When trigonal PtCu4Co3 (space group P3m1, #156) (+2.4% biaxial strain in the (0001) plane) is calculated with DFT (PBEsol), the net moment is 0.61 μB per atom. We ran PBE+U on BaCa4V5O15 (space group P1) and found that its net moment is 0.12 μB per atom. When rhombohedral Mn2Sr3O8 (space group R-3m, #166) is calculated with SCAN, the net moment is 0.31 μB per atom. We ran DFT (PBE) on monoclinic NiCo2FeB4 (space group Pm, #6) (-3% biaxial strain in the (100) plane) and found that its net moment is 0.02 μB per atom. When cubic Cr4AlCuS8 (space group F-43m, #216) is calculated with rSCAN, the net moment is 0.86 μB per atom. When hexagonal OsRe3Eu2 (space group P6_3/mmc, #194) is calculated with PBE+U, the net moment is 2.32 μB per atom. When hexagonal SbVP2Cl2 (space group P-6m2, #187) is calculated with PBE+D3(BJ), the net moment is 0.04 μB per atom. We ran SCAN on cubic Os4Cu3CaO12 (space group Im-3, #204) and found that its net moment is 0.38 μB per atom.